Computed values

compound	symmetry	method	DOS within ~0.4 eV of E_F [states/eV per atom]	maximum local spin moment [μ_B]
CrCoPt6	P4mm	r²SCAN	0.990	3.254